When the zincblende SiGe(110) surface (H-terminated 17.7 Å slab) is calculated with GGA-PBEsol, the distance between the film's outermost nuclei other than H is 15.62 Å and the shortest distance between two atoms other than H is 2.382 Å.
When the wurtzite SiC(10-10) surface (H-terminated 8.0 Å slab) is calculated with GGA-PBE, the distance between the film's outermost nuclei other than H is 6.215 Å and the shortest distance between two atoms other than H is 1.884 Å.
We ran r²SCAN on the Ge(110) surface (H-terminated 10.2 Å slab) and found that its distance between the film's outermost nuclei other than H is 7.933 Å and its shortest distance between two atoms other than H is 2.435 Å.
We ran GGA-PBEsol on the Si(111) surface (H-terminated 15.7 Å slab) and found that its distance between the film's outermost nuclei other than H is 13.29 Å and its shortest distance between two atoms other than H is 2.347 Å.
When the Sn2GeSi(11-20) surface in #160 (H-terminated 4.2 Å slab) is calculated with LDA, the distance between the film's outermost nuclei other than H is 2.279 Å and the shortest distance between two atoms other than H is 2.377 Å.
We ran GGA-PBEsol on the Sn2SiGe3(11-20) surface in #156 (H-terminated 8.4 Å slab) and found that its distance between the film's outermost nuclei other than H is 6.460 Å and its shortest distance between two atoms other than H is 2.387 Å.
When the Ge3Si(10-10) surface in #186 (H-terminated 10.3 Å slab) is calculated with GGA-PBEsol, the distance between the film's outermost nuclei other than H is 9.132 Å and the shortest distance between two atoms other than H is 2.397 Å.
When the Si3GeSn2(100) surface in #44 (H-terminated 6.2 Å slab) is calculated with GGA-PBEsol, the distance between the film's outermost nuclei other than H is 4.232 Å and the shortest distance between two atoms other than H is 2.337 Å.
We ran r²SCAN on the SnSi3(010) surface in #42 (H-terminated 4.8 Å slab) and found that its distance between the film's outermost nuclei other than H is 3.506 Å and its shortest distance between two atoms other than H is 2.363 Å.
We ran GGA-PBEsol on the Si2GeSn(11-20) surface in #160 (H-terminated 8.1 Å slab) and found that its distance between the film's outermost nuclei other than H is 6.417 Å and its shortest distance between two atoms other than H is 2.361 Å.
When the zincblende SnGe(110) surface (H-terminated 8.6 Å slab) is calculated with GGA-PBEsol, the distance between the film's outermost nuclei other than H is 6.401 Å and the shortest distance between two atoms other than H is 2.621 Å.
When the (100) surface of Si5C in I-4m2 (5.4 Å film, hydrogen-capped) is calculated with GGA-PBEsol, the distance between the film's outermost nuclei other than H is 3.853 Å and the shortest distance between two atoms other than H is 1.897 Å.